Calculated properties

At the PBE level, Y3ScCu4 in Im-3m (+3% biaxial strain in the (001) plane, other dimensions held) shows a density of states within about 0.2 eV of the Fermi energy of 0.691 states/eV per atom, a total energy per atom referenced to zero strain of 17.72 meV/atom and an average in-plane stress (tensile positive) of 4.455 GPa. At the MACE-MPA-0 (machine-learned potential) level, RhCo in P-6m2 shows an incompressibility of 226 GPa. According to PBE+U, Rb4MnGe2O7 in P-1, no. 2 has a net spin moment of 0.36 Bohr magnetons per atom. At the PBE level, Ca6GaN5 in P6_3/mcm, no. 193 shows a stiffness matrix element C33 of 155.9 GPa, a stiffness matrix element C44 of 11.22 GPa and a Hill-averaged Poisson ratio of 0.324.